Calculated properties

triclinic Lu5 O54 Pb2 Ta17 (No. 1)
functional: r2SCANh
volume: 12.2 Å³/atom